Calculated properties

Task: estimate the DFT-HSE06 result for I_S in Ag2HgSnS2Te2 (space group C2, monoclinic) (1 in 8).
Answer: theoretical widest gap near the Fermi level 0.421 eV and theoretical gap between filled and empty levels 0.000 eV

Q: What does DFT-HSE06 give for Ba2LuBiO6 (space group C2/m, monoclinic)?
A: The theoretical widest gap near the Fermi level is 3.366 eV and the theoretical gap between filled and empty levels is 3.366 eV.